silanol-terminated alpha-quartz SiO$_2$ (0001) surface, 9.7 OH nm⁻², all geminal, etch step (*O)2Si(OH)2 + HF(g) → (*O)SiF(OH)2 + *OH (HF breaking the Si-O back bond, with a neighbouring group of the surface as the proton's relay), cell area 1.44 nm²
functional: RPBE//r²SCAN+rVV10
remark: r2SCAN+rVV10 missed its lab check on barriers; a higher saddle may lie on the way
forward activation barrier starting from the adsorbed reactant: 2.04 eV
energy of the transition state relative to the isolated reactants: 1.75 eV
reverse activation barrier, E$_a$,rev: 0.96 eV